Computed values

The platinum interstitial (Pt_i) in elemental silicon (charge +1, spin 1/2, about C2h symmetry, nucleus: Si with 4 Si at 2.32 to 2.60 Å and 1 Pt at 2.41 Å, 2.6 Å from the atom with the most spin, mean of 4 alike) was studied in DFT-HSE06 (remark: probably depends on the cell's size; the isotropic part lacks core polarization), where its ²⁹Si principal hyperfine coupling constant (smallest in magnitude) equals -2.15 MHz, its middle principal silicon-29 HFC value by magnitude equals 8.12 MHz and its largest-magnitude principal value of the ²⁹Si hyperfine tensor equals 8.49 MHz.